DFT results

[r2SCAN+rVV10] SnBa3P3 (P21/c): rms displacement at 298 K (P, a) = 0.124 Å, rms displacement at 298 K (P, b) = 0.116 Å, rms displacement at 298 K (P, c) = 0.105 Å
[r2SCAN] Ba3ZnB5O14P (Pmn21): rms displacement at 298 K (Ba, a) = 0.087 Å, rms displacement at 298 K (Ba, b) = 0.098 Å, rms displacement at 298 K (Ba, c) = 0.096 Å, rms displacement at 298 K (Zn, a) = 0.078 Å, rms displacement at 298 K (Zn, b) = 0.088 Å, rms displacement at 298 K (Zn, c) = 0.093 Å
[r2SCAN] Hf2Si (I4/mcm): rms displacement at 298 K (Hf, c) = 0.058 Å, rms displacement at 298 K (Hf, perpendicular to c) = 0.057 Å, rms displacement at 298 K (Si, c) = 0.064 Å, rms displacement at 298 K (Si, perpendicular to c) = 0.062 Å
[r2SCAN] ordered MgSn0.5Ge0.5N2 (Pmn21): rms displacement at 298 K (Mg, a) = 0.070 Å, rms displacement at 298 K (Mg, b) = 0.068 Å, rms displacement at 298 K (Mg, c) = 0.075 Å, rms displacement at 298 K (Sn, a) = 0.060 Å, rms displacement at 298 K (Sn, b) = 0.061 Å, rms displacement at 298 K (Sn, c) = 0.062 Å
[r2SCAN] SrGeO3 (P212121): rms displacement at 298 K (O, a) = 0.104 Å, rms displacement at 298 K (O, b) = 0.110 Å, rms displacement at 298 K (O, c) = 0.109 Å
[r2SCAN] Ni7PtSi8 (P-1): rms displacement at 298 K (Ni, a) = 0.065 Å, rms displacement at 298 K (Ni, b) = 0.064 Å, rms displacement at 298 K (Ni, c) = 0.071 Å, rms displacement at 298 K (Pt, a) = 0.057 Å, rms displacement at 298 K (Pt, b) = 0.056 Å, rms displacement at 298 K (Pt, c) = 0.065 Å
[r2SCAN] IrIn2BiO8 (Cmmm): rms displacement at 298 K (Bi, a) = 0.057 Å, rms displacement at 298 K (Bi, b) = 0.076 Å, rms displacement at 298 K (Bi, c) = 0.052 Å, rms displacement at 298 K (In, a) = 0.071 Å, rms displacement at 298 K (In, b) = 0.068 Å, rms displacement at 298 K (In, c) = 0.055 Å
[r2SCAN] Sr3Ga3Ge2SbO14 (P321): rms displacement at 298 K (Sr, c) = 0.085 Å, rms displacement at 298 K (Sr, perpendicular to c) = 0.088 Å, rms displacement at 298 K (Ga, c) = 0.070 Å, rms displacement at 298 K (Ga, perpendicular to c) = 0.077 Å, rms displacement at 298 K (Ge, c) = 0.072 Å, rms displacement at 298 K (Ge, perpendicular to c) = 0.075 Å
[r2SCAN] SnCr3N (P-4m2): rms displacement at 298 K (Cr, c) = 0.083 Å, rms displacement at 298 K (Cr, perpendicular to c) = 0.088 Å, rms displacement at 298 K (Sn, c) = 0.085 Å, rms displacement at 298 K (Sn, perpendicular to c) = 0.080 Å, rms displacement at 298 K (N, c) = 0.070 Å, rms displacement at 298 K (N, perpendicular to c) = 0.076 Å
[r2SCAN+rVV10] Sc4Te5S (C2/m): rms displacement at 298 K (S, a) = 0.090 Å, rms displacement at 298 K (S, b) = 0.095 Å, rms displacement at 298 K (S, c) = 0.098 Å
[r2SCAN] melilite-type Be2La2GeO7: rms displacement at 298 K (La, c) = 0.070 Å, rms displacement at 298 K (La, perpendicular to c) = 0.063 Å, rms displacement at 298 K (Be, c) = 0.070 Å, rms displacement at 298 K (Be, perpendicular to c) = 0.078 Å, rms displacement at 298 K (Ge, c) = 0.061 Å, rms displacement at 298 K (Ge, perpendicular to c) = 0.057 Å
[r2SCAN+U] spiroffite-type Co2Te3O8: rms displacement at 298 K (Co, a) = 0.094 Å, rms displacement at 298 K (Co, b) = 0.086 Å, rms displacement at 298 K (Co, c) = 0.085 Å, rms displacement at 298 K (Te, a) = 0.088 Å, rms displacement at 298 K (Te, b) = 0.088 Å, rms displacement at 298 K (Te, c) = 0.086 Å
[r2SCAN+rVV10] Mg2Ga2SeS4 (P-3m1): rms displacement at 298 K (Mg, c) = 0.110 Å, rms displacement at 298 K (Mg, perpendicular to c) = 0.105 Å, rms displacement at 298 K (Ga, c) = 0.099 Å, rms displacement at 298 K (Ga, perpendicular to c) = 0.095 Å, rms displacement at 298 K (Se, c) = 0.091 Å, rms displacement at 298 K (Se, perpendicular to c) = 0.091 Å
[r2SCAN+rVV10] BaSr3S4 (P4/mmm): rms displacement at 298 K (Ba, c) = 0.096 Å, rms displacement at 298 K (Ba, perpendicular to c) = 0.088 Å, rms displacement at 298 K (Sr, c) = 0.093 Å, rms displacement at 298 K (Sr, perpendicular to c) = 0.097 Å, rms displacement at 298 K (S, c) = 0.098 Å, rms displacement at 298 K (S, perpendicular to c) = 0.098 Å
[r2SCAN] Ag2LaO4 (C2/c): rms displacement at 298 K (Ag, a) = 0.080 Å, rms displacement at 298 K (Ag, b) = 0.068 Å, rms displacement at 298 K (Ag, c) = 0.080 Å, rms displacement at 298 K (La, a) = 0.077 Å, rms displacement at 298 K (La, b) = 0.071 Å, rms displacement at 298 K (La, c) = 0.076 Å
[r2SCAN] Ca3Na2Si3O10 (C2/c): rms displacement at 298 K (Na, a) = 0.120 Å, rms displacement at 298 K (Na, b) = 0.107 Å, rms displacement at 298 K (Na, c) = 0.109 Å, rms displacement at 298 K (Ca, a) = 0.091 Å, rms displacement at 298 K (Ca, b) = 0.081 Å, rms displacement at 298 K (Ca, c) = 0.086 Å
[r2SCAN] ScAgSeS (R3m): rms displacement at 298 K (Ag, c) = 0.101 Å, rms displacement at 298 K (Ag, perpendicular to c) = 0.244 Å, rms displacement at 298 K (Sc, c) = 0.109 Å, rms displacement at 298 K (Sc, perpendicular to c) = 0.100 Å, rms displacement at 298 K (Se, c) = 0.106 Å, rms displacement at 298 K (Se, perpendicular to c) = 0.102 Å
[r2SCAN+U] GaMnCaSrO5 (C2): rms displacement at 298 K (Sr, a) = 0.076 Å, rms displacement at 298 K (Sr, b) = 0.081 Å, rms displacement at 298 K (Sr, c) = 0.083 Å, rms displacement at 298 K (Ca, a) = 0.075 Å, rms displacement at 298 K (Ca, b) = 0.088 Å, rms displacement at 298 K (Ca, c) = 0.082 Å
[r2SCAN+rVV10] CdI2-type GeI2 (P-3m1): rms displacement at 298 K (Ge, c) = 0.180 Å, rms displacement at 298 K (Ge, perpendicular to c) = 0.153 Å, rms displacement at 298 K (I, c) = 0.142 Å, rms displacement at 298 K (I, perpendicular to c) = 0.139 Å
[r2SCAN+rVV10] Zn2MgK2Se4 (C2/m): rms displacement at 298 K (K, a) = 0.143 Å, rms displacement at 298 K (K, b) = 0.143 Å, rms displacement at 298 K (K, c) = 0.144 Å, rms displacement at 298 K (Mg, a) = 0.211 Å, rms displacement at 298 K (Mg, b) = 0.106 Å, rms displacement at 298 K (Mg, c) = 0.121 Å
[r2SCAN] Ca2Si5N8 (Cc): rms displacement at 298 K (Ca, a) = 0.082 Å, rms displacement at 298 K (Ca, b) = 0.077 Å, rms displacement at 298 K (Ca, c) = 0.099 Å, rms displacement at 298 K (Si, a) = 0.056 Å, rms displacement at 298 K (Si, b) = 0.055 Å, rms displacement at 298 K (Si, c) = 0.054 Å
[r2SCAN+U] FeLi4SbO6 (C2): rms displacement at 298 K (Li, a) = 0.147 Å, rms displacement at 298 K (Li, b) = 0.129 Å, rms displacement at 298 K (Li, c) = 0.134 Å, rms displacement at 298 K (Fe, a) = 0.064 Å, rms displacement at 298 K (Fe, b) = 0.064 Å, rms displacement at 298 K (Fe, c) = 0.079 Å
[r2SCAN] tetragonal MoNd2O6 (I41/acd): rms displacement at 298 K (Nd, c) = 0.069 Å, rms displacement at 298 K (Nd, perpendicular to c) = 0.067 Å, rms displacement at 298 K (Mo, c) = 0.058 Å, rms displacement at 298 K (Mo, perpendicular to c) = 0.096 Å, rms displacement at 298 K (O, c) = 0.094 Å, rms displacement at 298 K (O, perpendicular to c) = 0.097 Å
[r2SCAN+rVV10] stannite SnCdCu2Te4: rms displacement at 298 K (Te, c) = 0.113 Å, rms displacement at 298 K (Te, perpendicular to c) = 0.115 Å